(1 0 1) ordered In0.5Ga0.5Bi surface in P-4m2; r²SCAN+rVV10; surface energy 0.49 J/m²
(4 0 -1) NaTe2Tl3 surface in C2/m; r²SCAN+rVV10; surface energy 0.26 J/m²